First-principles data

TaCl5(ads) on TaSi2(10-12) with Si termination and a precoverage of 11.8 Si/nm² (supercell area of 1.53 nm²) was studied in RPBE//rev-vdW-DF2 (remark: the same calculation in rev-vdW-DF2 missed its lab check on clean surfaces; a ligand has nearly left the adsorbed molecule), where its adsorption energy ΔE_ads (exothermic negative) equals -0.01 eV.